Simulation summary

When ZnPtHfMg (space group P42/mmc) (biaxially strained by +3.6% in the (001) plane, cell otherwise fixed) is calculated with r2SCAN, the mean nearest-neighbour distance is 2.873 angstrom, the min. Zn–1NN distance is 2.873 angstrom and the first-shell Zn bond distance (max.) is 2.873 angstrom. We ran r2SCAN on FeCsF6 (space group R-3m) (remark: doubtful: two programs disagree under PBEsol) and found that its mean nearest-neighbour distance is 1.925 angstrom and its ⟨dNN⟩ (Fe site, 6-fold coordination) is 1.761 angstrom. We ran r2SCAN on TiYF6 (space group Fm-3m) (ε_biax = -1% in the (110) plane) (remark: doubtful: the cells may be in different spin or electronic states, so their differences needn't come from the stated change) and found that its mean nearest-neighbour distance is 1.987 angstrom, its min. F–1NN distance is 1.946 angstrom, its first-shell F bond distance (max.) is 2.169 angstrom and its perpendicular strain ε⊥ along the (110) normal is 1.125 %. When C10H14MgN4O8 (space group P-1) (biaxially strained by +1.5% in the (001) plane, cell otherwise fixed) is calculated with HSE06+D3, the mean nearest-neighbour distance is 1.140 angstrom, the min. H–1NN distance is 0.972 angstrom and the first-shell H bond distance (max.) is 1.084 angstrom. We ran r2SCAN on YNbSe4 (space group C2/c) (+2.25% biaxial strain in the (100) plane, other dimensions held) and found that its mean nearest-neighbour distance is 2.594 angstrom, its min. Se–1NN distance is 2.454 angstrom and its first-shell Se bond distance (max.) is 3.042 angstrom. When KCO2H (space group Cmcm) (biaxially strained by +2% in the (100) plane, cell otherwise fixed) is calculated with HSE06, the mean nearest-neighbour distance is 1.522 angstrom, the min. K–1NN distance is 2.878 angstrom and the first-shell K bond distance (max.) is 3.598 angstrom. When GaAu2Ge2 (space group Cmc21) (with the lattice vectors of Au2GaSn2) is calculated with PBEsol, the mean nearest-neighbour distance is 2.657 angstrom and the first-shell ⟨d⟩ at the Ge site is 2.816 angstrom. We ran r2SCAN on PbBa2O2S2 (space group P21/m) (with the lattice vectors of Ba2GeO2S2) and found that its mean nearest-neighbour distance is 2.360 angstrom and its ⟨dNN⟩ (Pb site, 2-fold coordination) is 2.104 angstrom. When Ir2C (space group Pnnm) (with the lattice vectors of Co2C) is calculated with PBEsol, the mean nearest-neighbour distance is 1.845 angstrom and the ⟨dNN⟩ (Ir site, 3-fold coordination) is 1.889 angstrom. We ran PBEsol on a two-dimensional crystal of ordered ScSbS0.5Te2.5 and found that its mean nearest-neighbour distance is 2.755 angstrom, its thickness d from the bottommost to the topmost atom is 6.996 angstrom, its lattice parameter along the a axis is 4.022 angstrom, its length of lattice vector b is 7.280 angstrom and its ⟨dNN⟩ (Sc site, 6-fold coordination) is 2.841 angstrom. When CrTa2Ge3C6 (space group P3m1) (with the lattice vectors of Ta2TiGe3C6) is calculated with r2SCAN, the mean nearest-neighbour distance is 2.018 angstrom and the ⟨dNN⟩ (Cr site, 4-fold coordination) is 2.006 angstrom. When Ru6TaTi5 (space group Cmmm) (biaxially strained by -3% in the (100) plane, cell otherwise fixed) is calculated with r2SCAN, the mean nearest-neighbour distance is 2.580 angstrom, the min. Ru–1NN distance is 2.573 angstrom and the first-shell Ru bond distance (max.) is 2.655 angstrom. When Mo4TaCo (space group Cmmm) (with the lattice vectors of TiTaMo4) is calculated with r2SCAN, the mean nearest-neighbour distance is 2.731 angstrom and the ⟨dNN⟩ (Co site, 8-fold coordination) is 2.773 angstrom. When ordered K0.5Na0.5TaO3 (space group Amm2) (biaxially strained by +3% in the (100) plane, cell otherwise fixed) is calculated with PBEsol, the mean nearest-neighbour distance is 2.079 angstrom, the min. K–1NN distance is 2.780 angstrom and the first-shell K bond distance (max.) is 3.003 angstrom. We ran PBEsol on GdCo2Ge2 (space group I4/mmm) (on the lattice of NpCo2Ge2) and found that its mean nearest-neighbour distance is 2.447 angstrom and its ⟨dNN⟩ (Gd site, 16-fold coordination) is 3.106 angstrom. We ran r2SCAN on ordered Ru3Al2.5Ga1.5 (space group Pm) (with the lattice vectors of Co6Al5Ga3) and found that its mean nearest-neighbour distance is 2.373 angstrom and its first-shell ⟨d⟩ at the Ru site is 2.572 angstrom.